Computed values

Al-site W at the [001] symmetric tilt Σ5 (210) boundary in the L1₂ intermetallic Al3Sc, one Al atom replaced by solute per 1.12 nm² of GB, 1.3 Å from the boundary plane; DFT (r2SCAN) (remark: not checked against measurements); E_seg relative to a substitutional site in bulk Al3Sc (negative if bound): 0.29 eV
Cl substituting for Al at the coincidence interface of Al3Sc(111) with Ti-terminated TiN(111), solute in place of Al, 1.1 Å away from the interface plane, areal density one solute per 0.87 nm², 1:4 cell matching, rotation angle 0°, TiN in-plane strains of -3.4% and -3.4%; DFT (r2SCAN) (remark: not checked against measurements; an idealized interface, with no sites tried inside the TiN); E_seg relative to a substitutional site in bulk Al3Sc (negative if bound): -0.53 eV
Si substitution for Al at the coincidence-lattice interface between Al3Sc(111) and O-terminated α-quartz SiO2(0001), solute in place of Al, 3.0 Å away from the interface plane, areal density one solute per 0.87 nm², 3:4 cell matching, rotation angle 30°, SiO2 in-plane strains of 1.7% and 1.7%; DFT (r2SCAN) (remark: not checked against measurements; an idealized interface, with no sites tried inside the SiO2; the partner has distorted; a lower structure may exist); E_seg relative to a substitutional site in bulk Al3Sc (negative if bound): -0.42 eV
substitutional P on Al sites at the Al3Sc(111)/TaN(0001) interface (WC-type TaN, Ta-terminated), solute in place of Al, 3.6 Å away from the interface plane, areal density one solute per 0.87 nm², 1:4 cell matching, rotation angle 0°, TaN in-plane strains of -1.6% and -1.6%; DFT (r2SCAN) (remark: not checked against measurements; an idealized interface, with no sites tried inside the TaN); E_seg relative to a substitutional site in bulk Al3Sc (negative if bound): -0.36 eV